DFT results

Crystal, Space group, Case, Method, Result
Na2TiN2, No. 164, -, DFT-PBEsol, density of states within about 0.2 eV of the Fermi level 0.248 states/eV per atom; shear modulus (Hill average) 20.66 GPa; Young's modulus (Hill average) 53.81 GPa; elastic constant C11 185.6 GPa; elastic constant C12 47.33 GPa; elastic constant C13 7.28 GPa
delafossite silver indium oxide, -, -2% biaxial strain in the (11-20) plane, DFT-r2SCAN, mean electron mass 0.34 electron masses